Calculated properties

rhombohedral Te4O9 in R-3, Al_Te center (6-fold site), 1 of 8 replaced by SOGGA11 (remark: doubtful: it includes the strain energy of another functional's geometry) → substitution energy -1.3 eV
rhombohedral Ag2CuAl2 in R3m by hybrid DFT (HSE06) → density of states within about 0.2 eV of the Fermi level 0.264 states/eV per atom